First-principles data

Task: estimate the r2SCAN meta-GGA result for Br substituting for S (next to 3 Cd and 3 Pb) in Pb2CdS3 (P-3m1) (1 in 27).
Answer: theoretical maximum gap around the Fermi energy 1.044 eV and theoretical HOMO-LUMO gap 0.000 eV

Task: estimate the r2SCAN meta-GGA result for a (110)-oriented AlKFr<sub>2</sub>Cl<sub>6</sub> surface (Fm-3m) (7.5 Å thick film).
Answer: avg. NN distance r<sub>NN</sub> 2.644 angstrom, distance between the top and bottom atomic planes of the slab 6.648 angstrom and shortest interatomic distance 2.247 angstrom

Q: What does HSE06 hybrid DFT give for the neutral nickel vacancy (VNi) in NiLa<sub>2</sub>N<sub>2</sub> (I4/mmm) (supercell of 25 atoms)?
A: The N(E) within ~0.4 eV of E<sub>F</sub> is 0.138 states/eV per atom.

Task: estimate the r2SCAN meta-GGA result for V<sub>3</sub>TaO<sub>10</sub> (P1).
Answer: volume 10.7 Å3/atom

Q: What does r2SCAN+rVV10 give for SrPb2Br6 (C2/m)?
A: The volume is 35.5 Å3/atom.

Q: What does r2SCAN meta-GGA give for a (10-10)-oriented GaHf<sub>2</sub>N surface (P6<sub>3</sub>/mmc) (11.0 Å thick film)?
A: The work function is 3.96 eV.

Q: What does HSE06 hybrid DFT give for a (110)-oriented Mn<sub>5</sub>MoV<sub>4</sub> surface (P4/mmm) (4.0 Å thick film) (remark: doubtful: it includes the strain energy of another functional's geometry)?
A: The surface energy γ is 3.54 J/m2.

Q: What does SG4 give for a (11-20)-oriented Zn<sub>2</sub>CdS<sub>2</sub>Te surface (P3m1) (4.1 Å thick film)?
A: The E<sub>vac</sub> − E<sub>CBM</sub> is 3.29 eV.

Q: What does r2SCAN meta-GGA give for Pb6Sn2S7Se (Pmmm)?
A: The lattice constant a is 4.216 angstrom, the unit cell dimension b is 8.436 angstrom and the cell parameter along the c axis is 11.92 angstrom.

Task: estimate the r2SCAN meta-GGA result for bismuth-site ruthenium (RuBi) (next to 3 S) in Bi<sub>3</sub>Te<sub>2</sub>S (P-3m1) (substitution level 1/18) (remark: doubtful: it includes the strain energy of another functional's geometry).
Answer: ΔE<sub>sub</sub> 0.88 eV

Q: What does DFT (PBEsol) give for the (100) surface of Cd4HgSeTe4 (Imm2) (9.1 Å film)?
A: The E<sub>vac</sub> − E<sub>VBM</sub> is 5.29 eV.

Q: What does r2SCAN+rVV10 give for the (010) surface of SrCuCo2F8 (Cmmm) (3.6 Å film) (remark: doubtful: the run may have ended in a false, metastable or unconverged electronic or spin state)?
A: The surface energy γ is 0.60 J/m2.